Computed values

HSE06@PBE run on trigonal Cd3Hg3Be5ZnS12 in P31m, biaxially strained by -1.5% in the (0001) plane finished: calculated E_gap = 1.66 eV
hybrid DFT (HSE06) run on monoclinic CsMnAs2Te7 in C2 finished: calculated E_gap = 0.00 eV
HSE06+SOC run on tetragonal Ca2AsH in P4/mmm (remark: doubtful: the step to a band edge, which was taken from another method's bands, may not hold here) finished: calculated E_gap = 0.17 eV
DFT (r2SCAN) run on V4CN3 in Pm-3m, -1.2% uniaxial strain along [001] finished: calculated E_gap = 0.00 eV
GW (G₀W₀@PBE) run on tetragonal InGa2P3 in I-4m2, ε_[100] = -3.6%, uniaxial (remark: doubtful: the k-points may have missed a band edge, or a crossing of bands) finished: calculated E_gap = 1.78 eV
DFT (LDA) run on CdI2-type PtSe2, under biaxial strain of -2.25% in the (0001) plane, other dimensions fixed finished: calculated E_gap = 0.00 eV; vs lab value: PtSe2 (1T, P-3m1): band gap = 0.62 eV (film, bilayer, scanning tunneling spectroscopy)
DFT (LDA) run on zircon-type CaCrO4 finished: calculated E_gap = 2.18 eV
HSE06@PBE run on cubic RbAlO2 in Fd-3m, under biaxial strain of +1.6% in the (111) plane, other dimensions fixed finished: calculated E_gap = 4.87 eV
hybrid DFT (HSE06) run on rutile TiO2 in P4_2/mnm, under biaxial strain of +1.5% in the (100) plane, other dimensions fixed finished: calculated E_gap = 3.29 eV; vs lab value: unstrained TiO2 (rutile, P42/mnm): band gap = 3.1 eV (nominal reported gap)
DFT-PBEsol run on trigonal Ti3Mo3C4Si2 in P3m1, biaxially strained by +1.6% in the (0001) plane finished: calculated E_gap = 0.00 eV
DFT (r2SCAN) run on tetragonal Ag3Al5 in P4/mmm, biaxially strained by +2% in the (001) plane finished: calculated E_gap = 0.00 eV
GW (G₀W₀@PBE) run on HfNiSi in F-43m, at 8 GPa finished: calculated E_gap = 1.35 eV